DFT results

Q: What does ωB97M-V/SMD//B3LYP-D4 give for the first transition state in the aqueous cleavage of the Ti-N bond of Ti(OH)3-NHTi(OH)3 (a cluster model of the oxidised surface of a nitride of Ti) by HBr (3 further explicit waters, etchant at 1 mol/L, its parts already together, a path on which the metal first binds the new group; at this point: Ti-Br forms)?
A: The WBI(Ti–Br, forming) is 0.10.